DFT results

| crystal | case | method | remark | result |
|---|---|---|---|---|
| amorphous InGaZnO₄ | O atom (neighbours Ga at 1.85 Å (which has 4 O), Zn at 1.97 Å (4 O), Zn at 1.98 Å (4 O); 6.16 Å from the defect) at an O vacancy holding one H (charge 0; as H on metal; the missing O was bonded to 3 In and 1 Zn; nearest metals In at 2.1 Å, Zn at 2.3 Å, In at 2.5 Å, In at 2.8 Å and Ga at 3.0 Å) | HSE06 on r2SCAN geometries | a learned potential made the glass; this form is never the stable one in HSE06 | atomic s spin population ρs in the PAW sphere 0.008 electrons; p-projected spin density integrated over the atomic PAW sphere 0.051 electrons |
| non-crystalline In-Ga oxide of metal composition In:Ga = 1:5 | O atom (neighbours Ga at 1.85 Å (which has 4 O), Ga at 1.93 Å (5 O), Ga at 1.99 Å (5 O); 1.76 Å from the defect) at an O vacancy (charge +1; the missing O was bonded to 3 Ga; nearest metals Ga at 1.5 Å, Ga at 2.4 Å, Ga at 2.7 Å, Ga at 2.8 Å and Ga at 3.1 Å) | HSE06 on r2SCAN geometries | a learned potential made the glass; it may ionize in a larger cell; this form is never the stable one in HSE06 | atomic s spin population ρs in the PAW sphere 0.007 electrons; p-projected spin density integrated over the atomic PAW sphere 0.028 electrons |
| non-crystalline Ga-Zn oxide of metal composition Ga:Zn = 2:1 | O atom (neighbours Ga at 1.84 Å (which has 3 O), Ga at 1.93 Å (5 O), Zn at 2.09 Å (4 O); 3.57 Å from the defect) at an O vacancy (charge +1; the missing O was bonded to 2 Ga and 2 Zn; nearest metals Ga at 2.2 Å, Ga at 2.3 Å, Zn at 2.4 Å, Zn at 2.6 Å and Ga at 3.5 Å) | LAK on r2SCAN geometries | a learned potential made the glass; this form is never the stable one in HSE06 | atomic s spin population ρs in the PAW sphere 0.007 electrons; p-projected spin density integrated over the atomic PAW sphere 0.104 electrons |
| a-In–Ga–Zn–O with cation ratio In:Ga:Zn = 1:3:6 | O atom (neighbours Zn at 1.92 Å (which has 5 O), Zn at 1.94 Å (4 O), Zn at 1.99 Å (5 O), Zn at 2.00 Å (5 O); 2.33 Å from the defect) at interstitial H (charge 0; as H on metal; nearest metals Zn at 1.8 Å, Zn at 2.4 Å, Ga at 2.7 Å, Ga at 2.8 Å and In at 3.3 Å) | r2SCAN | a learned potential made the glass; the structure isn't a minimum in HSE06; this form is never the stable one in HSE06 | atomic s spin population ρs in the PAW sphere 0.007 electrons; p-projected spin density integrated over the atomic PAW sphere 0.124 electrons |
| amorphous In-Ga-Zn oxide (In:Ga:Zn = 1:3:2) | Zn atom (neighbours O at 1.93, 1.99, 1.99, 2.12 and 2.45 Å; nearest metal Zn at 2.86 Å; 5.49 Å from the defect) at an O vacancy holding one H (charge 0; as H on metal; the missing O was bonded to 1 In and 3 Ga; nearest metals Ga at 1.7 Å, In at 2.2 Å, Ga at 2.3 Å, Ga at 2.4 Å and Ga at 3.0 Å) | LAK on r2SCAN geometries | a learned potential made the glass; this form is never the stable one in HSE06 | atomic s spin population ρs in the PAW sphere 0.002 electrons; p-projected spin density integrated over the atomic PAW sphere 0.002 electrons; d spin density integrated over the atom's PAW sphere 0.002 electrons |
| amorphous Ga₂O₃ | Ga atom (neighbours O at 1.85, 1.90 and 1.93 Å; H at 1.76 Å; nearest metal Ga at 2.89 Å; 1.75 Å from the defect) at an O vacancy holding one H (charge 0; as H on metal; the missing O was bonded to 3 Ga; nearest metals Ga at 1.7 Å, Ga at 1.8 Å, Ga at 2.1 Å, Ga at 3.4 Å and Ga at 3.4 Å) | HSE06 on r2SCAN geometries | a learned potential made the glass; this form is never the stable one in HSE06 | atomic s spin population ρs in the PAW sphere 0.025 electrons; p-projected spin density integrated over the atomic PAW sphere 0.028 electrons; d spin density integrated over the atom's PAW sphere 0.013 electrons |
| a-In–Ga–Zn–O with cation ratio In:Ga:Zn = 3:1:2 | O atom (neighbours Zn at 1.96 Å (which has 4 O), In at 2.04 Å (5 O), In at 2.10 Å (6 O); 2.44 Å from the defect) at interstitial H (charge 0; as H on metal; nearest metals Zn at 1.7 Å, In at 2.6 Å, In at 2.7 Å, Zn at 3.0 Å and Ga at 3.0 Å) | r2SCAN | a learned potential made the glass; the structure isn't a minimum in HSE06; this form is never the stable one in HSE06 | atomic s spin population ρs in the PAW sphere 0.007 electrons; p-projected spin density integrated over the atomic PAW sphere 0.080 electrons |
| a-In–Ga–Zn–O with cation ratio In:Ga:Zn = 2:1:3 | Zn atom (neighbours O at 1.91, 1.97 and 2.00 Å; nearest metal Zn at 2.86 Å; 2.16 Å from the defect) at an O vacancy (charge +1; the missing O was bonded to 1 In, 1 Ga and 2 Zn; nearest metals Ga at 1.8 Å, Zn at 2.2 Å, Zn at 2.3 Å, In at 2.5 Å and Zn at 3.5 Å) | LAK on r2SCAN geometries | a learned potential made the glass; this form is never the stable one in HSE06 | atomic s spin population ρs in the PAW sphere 0.004 electrons; p-projected spin density integrated over the atomic PAW sphere 0.010 electrons; d spin density integrated over the atom's PAW sphere 0.009 electrons |
| a-In–Ga–Zn–O with cation ratio In:Ga:Zn = 2:1:1 | O atom (neighbours Ga at 2.02 Å (which has 6 O), In at 2.14 Å (4 O), In at 2.27 Å (5 O), In at 2.32 Å (4 O); 2.91 Å from the defect) at an O vacancy (charge +1; the missing O was bonded to 4 In; nearest metals In at 1.9 Å, In at 2.3 Å, In at 2.5 Å, In at 2.7 Å and In at 3.6 Å) | LAK on r2SCAN geometries | a learned potential made the glass; this form is never the stable one in HSE06 | atomic s spin population ρs in the PAW sphere 0.004 electrons; p-projected spin density integrated over the atomic PAW sphere 0.045 electrons |
| amorphous In-Ga-Zn oxide (In:Ga:Zn = 2:1:2) | O atom (neighbours Zn at 1.88 Å (which has 4 O), Zn at 2.01 Å (4 O), In at 2.16 Å (4 O), In at 2.21 Å (5 O); 3.21 Å from the defect) at an O vacancy (charge +1; the missing O was bonded to 1 In, 1 Ga and 1 Zn; nearest metals In at 2.1 Å, Zn at 2.2 Å, Ga at 2.5 Å, Zn at 3.4 Å and Zn at 3.5 Å) | HSE06 on r2SCAN geometries | a learned potential made the glass; it may ionize in a larger cell; this form is never the stable one in HSE06 | atomic s spin population ρs in the PAW sphere 0.009 electrons; p-projected spin density integrated over the atomic PAW sphere 0.046 electrons |
| non-crystalline In-Ga oxide of metal composition In:Ga = 1:2 | H atom (neighbours Ga at 1.61 Å (which has 4 O), In at 2.11 Å (3 O); nearest O at 2.44 and 2.56 Å) at an O vacancy holding one H (charge 0; as H on metal; the missing O was bonded to 1 In and 3 Ga; nearest metals Ga at 2.1 Å, In at 2.1 Å, Ga at 2.3 Å, Ga at 2.4 Å and Ga at 3.3 Å) | r2SCAN | a learned potential made the glass; this form is never the stable one in HSE06 | atomic s spin population ρs in the PAW sphere 0.017 electrons |
| a-In–Ga–Zn–O with cation ratio In:Ga:Zn = 1:1:2 | O atom (neighbours Ga at 1.87 Å (which has 3 O), Zn at 1.95 Å (4 O), Zn at 2.07 Å (4 O), In at 2.31 Å (6 O); 3.16 Å from the defect) at an O vacancy (charge +1; the missing O was bonded to 1 Ga and 2 Zn; nearest metals Ga at 1.8 Å, Zn at 2.0 Å, Zn at 2.4 Å, Zn at 3.5 Å and Zn at 3.7 Å) | r2SCAN | a learned potential made the glass; this form is never the stable one in HSE06 | atomic s spin population ρs in the PAW sphere 0.005 electrons; p-projected spin density integrated over the atomic PAW sphere 0.051 electrons |